First-principles data

[DFT (r2SCAN)] Rb5AgO2Te (P4/mmm), on the lattice of Cs5AgO2Te: mean distance to the nearest neighbour = 2.782 Å, mean distance from the Rb site to its 2 nearest neighbours = 2.993 Å
[DFT (PBEsol)] CrAg₄ (P1̄, triclinic), lattice parameters set to CrPt₄ values: mean distance to the nearest neighbour = 2.717 Å, mean distance from the Ag site to its 12 nearest neighbours = 2.737 Å
[DFT (PBEsol)] Li₂Al (Cmcm, orthorhombic), lattice parameters set to Ti₂Al values (remark: doubtful: a control may not isolate what it is meant to, or may not be quite as described): mean distance to the nearest neighbour = 2.753 Å, mean distance from the Li site to its 12 nearest neighbours = 2.858 Å
[r²SCAN+D3(BJ)] Sn3Se3S2Te (Cm), on the lattice of W3Se3S2Te: mean distance to the nearest neighbour = 2.531 Å, mean distance from the Sn site to its 6 nearest neighbours = 2.783 Å
[DFT (PBEsol)] CaMgCo4 (F-43m), +1.5% uniaxial strain along [001], other dimensions held: mean distance to the nearest neighbour = 2.579 Å, shortest distance from Mg to its first shell of neighbours = 2.873 Å, longest distance from Mg to its first shell of neighbours = 3.016 Å
[hybrid DFT (HSE06)] argyrodite Li₆PO₅Br, (001)-plane biaxial strain: +1.5%, cell clamped out of plane: mean distance to the nearest neighbour = 1.865 Å, shortest distance from Li to its first shell of neighbours = 1.935 Å, longest distance from Li to its first shell of neighbours = 1.990 Å
[DFT (PBEsol)] NiAgF4 (C2/m), on the lattice of PdAgF4: mean distance to the nearest neighbour = 1.925 Å, mean distance from the Ni site to its 6 nearest neighbours = 2.014 Å
[DFT (PBEsol)] Ta₃Pt₄Cu (Pmmm, orthorhombic), lattice parameters set to Ta₃Ru₄Cu values: mean distance to the nearest neighbour = 2.598 Å, mean distance from the Pt site to its first shell of neighbours = 2.849 Å
[hybrid DFT (HSE06)] Mg6TiO8 (Fm-3m), +2% uniaxial strain along [001], other dimensions held: mean distance to the nearest neighbour = 2.034 Å, shortest distance from Mg to its first shell of neighbours = 2.106 Å, longest distance from Mg to its first shell of neighbours = 2.154 Å
[hybrid DFT (HSE06)] BaMn₂F₆ (P3̄1m, trigonal), lattice parameters set to PbMn₂F₆ values: mean distance to the nearest neighbour = 2.152 Å, mean distance from the Ba site to its 6 nearest neighbours = 2.558 Å
[DFT (r2SCAN)] In3BP4 (Imm2), +2.4% biaxial strain in the (001) plane, other dimensions held: mean distance to the nearest neighbour = 2.321 Å, shortest distance from P to its first shell of neighbours = 1.788 Å, longest distance from P to its first shell of neighbours = 2.633 Å
[DFT (r2SCAN)] Mg₂Cd₂ZnSe₅ (Imm2, orthorhombic), lattice parameters set to Mg₂Cd₂ZnS₅ values: mean distance to the nearest neighbour = 2.438 Å, mean distance from the Se site to its 4 nearest neighbours = 2.466 Å
[hybrid DFT (HSE06)] RbK2Cu3P2 (R-3m), +2.25% uniaxial strain along [11-20], other dimensions held: mean distance to the nearest neighbour = 2.707 Å, shortest distance from Cu to its first shell of neighbours = 2.251 Å, longest distance from Cu to its first shell of neighbours = 2.257 Å
[DFT (r2SCAN)] Pt₅Ti₂Al₇ (Cmmm, orthorhombic), lattice parameters set to Pt₅Cu₂Al₇ values: mean distance to the nearest neighbour = 2.623 Å, mean distance from the Ti site to its 12 nearest neighbours = 2.736 Å
[DFT (r2SCAN)] TiNb₂WCo₂ (I4mm, tetragonal), (001)-plane biaxial strain: +3%, cell clamped out of plane: mean distance to the nearest neighbour = 2.708 Å, shortest distance from Ti to its first shell of neighbours = 2.665 Å, longest distance from Ti to its first shell of neighbours = 3.233 Å
[HSE06+D3] C₆H₈N₂O₂ (P2₁/c, monoclinic), (010)-plane biaxial strain: +2%, cell clamped out of plane: mean distance to the nearest neighbour = 1.162 Å, shortest distance from O to its first shell of neighbours = 1.286 Å, longest distance from O to its first shell of neighbours = 1.286 Å
[HSE06+D3] C₅H₇Br₂N₅ (Pnma, orthorhombic), lattice parameters set to C₅H₇Cl₂N₅ values: mean distance to the nearest neighbour = 1.220 Å, mean distance from the Br site to its first shell of neighbours = 2.156 Å
[r²SCAN+rVV10] SnC₂N₂Se₂ (P1̄, triclinic), lattice parameters set to SnC₂N₂S₂ values: mean distance to the nearest neighbour = 1.493 Å, mean distance from the Se site to its first shell of neighbours = 1.773 Å
[DFT (r2SCAN)] Y3AuZn2Al3 (P-62m), on the lattice of Y3NiZn2Al3: mean distance to the nearest neighbour = 2.770 Å, mean distance from the Au site to its 9 nearest neighbours = 2.761 Å
[DFT (r2SCAN)] Co₄Ag₃ (R3̄m, rhombohedral), uniaxial ε_[112̄0] = +1.5%, ε⊥ = 0: mean distance to the nearest neighbour = 2.514 Å, shortest distance from Ag to its first shell of neighbours = 2.689 Å, longest distance from Ag to its first shell of neighbours = 2.989 Å
[DFT (PBEsol)] Fe₅Pt₂ (C2/m, monoclinic), lattice parameters set to Fe₅Co₂ values: mean distance to the nearest neighbour = 2.373 Å, mean distance from the Pt site to its 8 nearest neighbours = 2.508 Å
[DFT (r2SCAN)] Ti₃Sn (Pm3̄m, cubic), shear strain of +3.38% between the [110] and [001] directions: mean distance to the nearest neighbour = 2.903 Å, shortest distance from Ti to its first shell of neighbours = 2.903 Å, longest distance from Ti to its first shell of neighbours = 2.973 Å
[r²SCAN+D3(BJ)] niobium(IV) fluoride (I4/mmm, tetragonal), (001)-plane biaxial strain: +3%, cell clamped out of plane: mean distance to the nearest neighbour = 1.960 Å, shortest distance from Nb to its first shell of neighbours = 1.867 Å, longest distance from Nb to its first shell of neighbours = 2.098 Å
[DFT (r2SCAN)] Nb₃CrC₂N₂ (P3m1, trigonal), lattice parameters set to Nb₃MoC₂N₂ values: mean distance to the nearest neighbour = 2.174 Å, mean distance from the Cr site to its 6 nearest neighbours = 2.136 Å
[DFT (PBEsol)] YAuO₂ (P6₃/mmc, hexagonal), (0001)-plane biaxial strain: +1%, cell clamped out of plane: mean distance to the nearest neighbour = 2.080 Å, shortest distance from Au to its first shell of neighbours = 2.013 Å, longest distance from Au to its first shell of neighbours = 2.013 Å
[DFT (r2SCAN)] PtPd₅As (P4/mmm, tetragonal), (001)-plane biaxial strain: +1.5%, cell clamped out of plane: mean distance to the nearest neighbour = 2.600 Å, shortest distance from As to its first shell of neighbours = 2.503 Å, longest distance from As to its first shell of neighbours = 2.503 Å
[DFT (r2SCAN)] Nb2Sn3Ge (Fdd2), +2.4% uniaxial strain along [001], other dimensions held: mean distance to the nearest neighbour = 2.823 Å, shortest distance from Ge to its first shell of neighbours = 2.744 Å, longest distance from Ge to its first shell of neighbours = 2.898 Å
[DFT (r2SCAN)] Lu₂ScInN (P4/mmm, tetragonal), lattice parameters set to Y₂ScInN values: mean distance to the nearest neighbour = 2.522 Å, mean distance from the Lu site to its 2 nearest neighbours = 2.399 Å
[hybrid DFT (HSE06)] tin(IV) sulfide (Fd3̄m, cubic), shear strain of +3.6% between the [001] and [110] directions: mean distance to the nearest neighbour = 2.559 Å, shortest distance from S to its first shell of neighbours = 2.550 Å, longest distance from S to its first shell of neighbours = 2.581 Å
[DFT (PBEsol)] GST-124, isolated sheet, uniaxial strain εxx = +2%, x ∥ shortest lattice vector: mean distance to the nearest neighbour = 2.941 Å, height between the outermost atoms = 10.84 Å, shortest distance from Ge to its first shell of neighbours = 2.786 Å, longest distance from Ge to its first shell of neighbours = 2.812 Å, transverse strain in the plane = -0.493 %
[DFT (PBEsol)] Na2ScCrSe4 (P2/m), spins 120° spiral: mean distance to the nearest neighbour = 2.675 Å
[DFT (r2SCAN)] In₄Al₂P₅As (P3m1, trigonal), lattice parameters set to In₄Ga₂P₅As values: mean distance to the nearest neighbour = 2.476 Å, mean distance from the Al site to its 4 nearest neighbours = 2.445 Å